Calculated properties

According to HSE06 hybrid DFT, a neutral vacancy on the O sublattice (site 3 of 3) in Ba₂LaTi₂O₇ (space group I4/mmm) (24-site supercell, all Δμ = 0 relative to the elemental phases) (remark: doubtful: it includes the strain energy of another functional's geometry) has an E_f of 5.85 eV.

At the PET-OMat-S (machine-learned potential) level, a neutral vacancy on the Au sublattice (site 2 of 2) in Au₂Ag (space group Pnma) (gold-rich, 24 atoms/cell) shows an E_f of 0.67 eV.